Computed values

Q: What does r2SCAN+rVV10 give for KAgZnS2 (No. 67)?
A: The mean K Bader volume is 22.6 Å^3, the mean Ag Bader volume is 22.6 Å^3, the mean Zn Bader volume is 12.5 Å^3 and the mean S Bader volume is 29.9 Å^3.